Computed values

r²SCAN+rVV10 run on melt-quenched amorphous AlSiON (21.9 at.% Al, 17.9 at.% Si, 43.4 at.% O and 16.9 at.% N) (remark: a learned potential made the glass) finished: density (d) = 2.928 g/cm^3, Young modulus = 157 GPa, average number of nearest neighbors per cation = 4.22, mean bond length ⟨d⟩ = 1.767 Å, formation energy = -2.50 eV atom⁻¹
r²SCAN with HSE06's shift run on melt-quenched amorphous Se-Sb (35 at.% Sb, balance Se) (remark: a learned potential made the glass) finished: n (λ = 1550 nm) = 3.274
r2SCAN run on melt-quenched amorphous aluminum silicon titanium hafnium oxide (Si/(Al+Si+Ti+Hf) = 0.27, Ti/(Al+Si+Ti+Hf) = 0.11, Hf/(Al+Si+Ti+Hf) = 0.1) (remark: a learned potential made the glass) finished: static relative permittivity = 8.27
r²SCAN+rVV10 run on melt-quenched amorphous indium magnesium oxide (In₀.₈₅Mg₀.₁₅O₁.₄₂₅) (remark: a learned potential made the glass) finished: density (d) = 6.418 g/cm^3, Young modulus = 110 GPa, average number of nearest neighbors per cation = 5.40, mean bond length ⟨d⟩ = 2.138 Å, formation energy = -1.91 eV atom⁻¹
r²SCAN with HSE06's shift run on melt-quenched amorphous GeSe₄ (remark: a learned potential made the glass; this method failed a lab check: Tauc gap, between like materials) finished: calculated optical band gap (Tauc) = 1.74 eV
r²SCAN with HSE06's shift run on melt-quenched amorphous ZrLaON (24.3 at.% Zr, 13.7 at.% La, 47.7 at.% O and 14.3 at.% N) (remark: a learned potential made the glass) finished: calculated optical band gap (Tauc) = 3.51 eV, n (λ = 633 nm) = 2.317
r²SCAN+rVV10 run on melt-quenched amorphous zirconium tantalum hafnium silicon oxide (Ta/(Zr+Ta+Hf+Si) = 0.37, Hf/(Zr+Ta+Hf+Si) = 0.13, Si/(Zr+Ta+Hf+Si) = 0.07) (remark: a learned potential made the glass) finished: density (d) = 6.668 g/cm^3, Young modulus = 118 GPa, average number of nearest neighbors per cation = 5.96, mean bond length ⟨d⟩ = 2.042 Å, formation energy = -3.36 eV atom⁻¹
r2SCAN run on melt-quenched amorphous hafnium strontium oxide (Hf₀.₉₃Sr₀.₀₇O₁.₉₃) (remark: a learned potential made the glass) finished: static relative permittivity = 20.9
r2SCAN run on melt-quenched amorphous tin gallium aluminum oxide (Ga/(Sn+Ga+Al) = 0.29, Al/(Sn+Ga+Al) = 0.16) (remark: a learned potential made the glass) finished: static relative permittivity = 12.8
r²SCAN with HSE06's shift run on melt-quenched amorphous SiYON (32.5 at.% Si, 3.2 at.% Y, 53.4 at.% O and 10.9 at.% N) (remark: a learned potential made the glass) finished: calculated optical band gap (Tauc) = 5.78 eV, n (λ = 633 nm) = 1.599
r²SCAN+rVV10 run on melt-quenched amorphous Zr-Si-Hf-O (cation ratio Zr:Si:Hf = 64:20:16) (remark: a learned potential made the glass) finished: density (d) = 5.486 g/cm^3, Young modulus = 127 GPa, average number of nearest neighbors per cation = 5.88, mean bond length ⟨d⟩ = 2.057 Å, formation energy = -3.51 eV atom⁻¹
r²SCAN with HSE06's shift run on melt-quenched amorphous indium gallium silicon oxide (Ga/(In+Ga+Si) = 0.25, Si/(In+Ga+Si) = 0.2) (remark: a learned potential made the glass) finished: n (λ = 633 nm) = 1.912
r²SCAN+rVV10 run on melt-quenched amorphous tin indium aluminum oxide (In/(Sn+In+Al) = 0.27, Al/(Sn+In+Al) = 0.11) (remark: a learned potential made the glass) finished: density (d) = 6.363 g/cm^3, Young modulus = 123 GPa, average number of nearest neighbors per cation = 5.67, mean bond length ⟨d⟩ = 2.069 Å, formation energy = -1.90 eV atom⁻¹
r²SCAN+rVV10 run on melt-quenched amorphous tantalum yttrium aluminum oxide (Ta₀.₈Y₀.₁₃Al₀.₀₇O₂.₃) (remark: a learned potential made the glass) finished: density (d) = 7.222 g/cm^3, Young modulus = 91.4 GPa, average number of nearest neighbors per cation = 5.71, mean bond length ⟨d⟩ = 2.007 Å, formation energy = -3.15 eV atom⁻¹
r2SCAN run on melt-quenched amorphous silicon sodium oxide (Si₀.₇₆Na₀.₂₄O₁.₆₄) (remark: a learned potential made the glass) finished: static relative permittivity = 5.13
r2SCAN run on melt-quenched amorphous silicon aluminum potassium oxide (Al/(Si+Al+K) = 0.25, K/(Si+Al+K) = 0.16) (remark: a learned potential made the glass) finished: static relative permittivity = 5.58
r²SCAN with HSE06's shift run on amorphous Zn76In24 oxide (remark: a learned potential made the glass) finished: n (λ = 633 nm) = 2.184
r²SCAN with HSE06's shift run on melt-quenched amorphous Se-Ge-As (37 at.% Ge and 20 at.% As, balance Se) (remark: a learned potential made the glass; this method failed a lab check: Tauc gap, between like materials) finished: calculated optical band gap (Tauc) = 1.03 eV
r2SCAN run on melt-quenched amorphous silicon boron oxide (Si₀.₇₆B₀.₂₄O₁.₈₈) (remark: a learned potential made the glass) finished: static relative permittivity = 3.74
r²SCAN with HSE06's shift run on melt-quenched amorphous silicon magnesium oxide (Si₀.₉₅Mg₀.₀₅O₁.₉₅) (remark: a learned potential made the glass) finished: calculated optical band gap (Tauc) = 7.61 eV, n (λ = 633 nm) = 1.469
r2SCAN run on amorphous Al51Si49 oxynitride with 13% N (remark: a learned potential made the glass) finished: static relative permittivity = 6.49
r²SCAN with HSE06's shift run on amorphous Pb50Bi31Si19 oxide (remark: a learned potential made the glass) finished: calculated optical band gap (Tauc) = 3.07 eV, n (λ = 633 nm) = 2.243
r²SCAN with HSE06's shift run on melt-quenched amorphous hafnium magnesium oxide (Mg/(Hf+Mg) = 0.47) (remark: a learned potential made the glass) finished: calculated optical band gap (Tauc) = 5.53 eV, n (λ = 633 nm) = 1.943
r²SCAN with HSE06's shift run on melt-quenched amorphous tantalum germanium titanium oxide (Ge/(Ta+Ge+Ti) = 0.26, Ti/(Ta+Ge+Ti) = 0.22) (remark: a learned potential made the glass) finished: calculated optical band gap (Tauc) = 4.57 eV, n (λ = 633 nm) = 2.025
r²SCAN with HSE06's shift run on melt-quenched amorphous Al-Ga-In-O (cation ratio Al:Ga:In = 40:38:22) (remark: a learned potential made the glass) finished: n (λ = 633 nm) = 1.851
r2SCAN run on melt-quenched amorphous Se-Sb-Ge-Te (18 at.% Sb, 16 at.% Ge and 11 at.% Te, balance Se) (remark: a learned potential made the glass) finished: static relative permittivity = 14.6
HSE06 run on melt-quenched amorphous SiScAlON (21.8 at.% Si, 11.1 at.% Sc, 5.4 at.% Al, 48.8 at.% O and 13 at.% N) (remark: a learned potential made the glass) finished: calculated electronic gap counting tail states = 4.73 eV
r²SCAN with HSE06's shift run on amorphous Si-Na-Ti-O (cation ratio Si:Na:Ti = 81:14:5) (remark: a learned potential made the glass) finished: n (λ = 633 nm) = 1.506
r²SCAN+rVV10 run on amorphous As10Te56Se34 (remark: a learned potential made the glass) finished: density (d) = 5.268 g/cm^3, Young modulus = 17.8 GPa, average coordination number = 2.26, mean bond length ⟨d⟩ = 2.650 Å, formation energy = 0.0807 eV atom⁻¹
r2SCAN run on melt-quenched amorphous silicon calcium titanium oxide (Ca/(Si+Ca+Ti) = 0.29, Ti/(Si+Ca+Ti) = 0.09) (remark: a learned potential made the glass) finished: static relative permittivity = 8.23
r2SCAN run on melt-quenched amorphous YZrAlHfON (19.8 at.% Y, 9.5 at.% Zr, 6.6 at.% Al, 5.4 at.% Hf, 38.2 at.% O and 20.6 at.% N) (remark: a learned potential made the glass) finished: static relative permittivity = 21.2
r²SCAN with HSE06's shift run on melt-quenched amorphous Si₀.₄₄₁N₀.₅₅₉:H (32 at.% H, density 2.204 g/cm³) (remark: a learned potential made the glass; this method failed a lab check: refractive index) finished: n (λ = 633 nm) = 1.863